Within PET-MAD-S 1.6 (machine-learned potential), LuCuGe (lutetium copper germanide) in P63mc (remark: without LO-TO splitting) is found to have a maximum zone-center phonon frequency (no LO-TO splitting) of 224 cm⁻¹.
Within rev-vdW-DF2, ISY in Pmmn (remark: without LO-TO splitting) is found to have a maximum zone-center phonon frequency (no LO-TO splitting) of 310 cm⁻¹.